Q: What does r2SCAN+rVV10 give for tetragonal intermetallic KRhGa₂(001) surface in P4/nmm, no. 129?
A: The surface energy γ is 0.19 J/m².

Q: What does r2SCAN+rVV10 give for the (101) surface of Cu4ZnGa2GeS8 in P-42m?
A: The surface energy γ is 0.93 J/m².